| compound | case | functional | Bader charge on the adsorbate (net) [e] | ΔΦ_ads [eV] | highest harmonic vibrational frequency of the adsorbate [1/cm] |
|---|---|---|---|---|---|
| CoH(PF3)4 adsorbed on the mixed aluminum/cobalt-terminated (110) face of CoAl already covered with 1.9 PF3 species per square nanometer | 1.6 nm² cell | rev-vdW-DF2 | -0.12 | -0.14 | 1915 |